Computed values

compound; space group; case; theory; mean surface energy [J/m²]; mean tensile surface stress averaged over directions [N/m]
cubic GaSi23; Pm-3n; (100) facet, terminated by Ga (out of GaSi6) over 2 Si and, on the other side, terminated by 6 Si (out of GaSi6) over 2 Si; DFT (r2SCAN); 1.19; -0.8